DFT results

Q: What does SevenNet-0 (machine-learned potential) give for a (112̄0)-oriented surface of InGaPSb [P3m1] (d_slab = 8.5 Å)?
A: The surface energy is 0.24 J/m².

Task: estimate the LDA result for a (001)-oriented surface of low cristobalite (SiO₂) (d_slab = 5.3 Å) (remark: doubtful: it includes the strain energy of another functional's geometry).
Answer: surface energy 2.15 J/m²
Experimentally, SiO2 (amorphous) has a mean surface energy of 0.26 J/m² (296 K, total surface energy, anhydrous, heat of solution).

Task: estimate the GGA-PBEsol result for a (111)-oriented surface of face-centered cubic Ru (d_slab = 10.9 Å).
Answer: surface energy 2.72 J/m²

Q: What does PET-OMAD-S+D3(BJ) (machine-learned potential) give for a (110)-oriented surface of CsCl-type CsBr [Pm3̄m] (d_slab = 12.0 Å)?
A: The surface energy is 0.31 J/m².

Task: estimate the LDA result for a (100)-oriented surface of FeB-type TiSi (d_slab = 16.3 Å) (remark: doubtful: it includes the strain energy of another functional's geometry).
Answer: surface energy 2.64 J/m²

Task: estimate the PET-OMat-S (machine-learned potential) result for the (101) surface of BaSrCl4 [P4/mmm] (16.3 Å film).
Answer: surface energy 0.16 J/m²

Q: What does vdW-DF-cx give for a (101̄0)-oriented surface of wurtzite InAs [P6₃mc] (d_slab = 14.9 Å) (remark: doubtful: it includes the strain energy of another functional's geometry)?
A: The surface energy is 0.55 J/m².
Measurements on InAs (F-43m) find a surface energy of 0.43 J/m² (single crystal, (110) face, indentation).

Task: estimate the GGA-PBE result for a (100)-oriented surface of ZrO₂ [P4₂/nmc] (d_slab = 5.4 Å) (remark: doubtful: it includes the strain energy of another functional's geometry).
Answer: surface energy 1.53 J/m²
As measured, ZrO2 (tetragonal, P42/nmc) has a mean surface energy of 0.9 J/m² (nanostructure, surface enthalpy, nanocrystalline samples, area from XRD crystallite size, oxide melt solution calorimetry).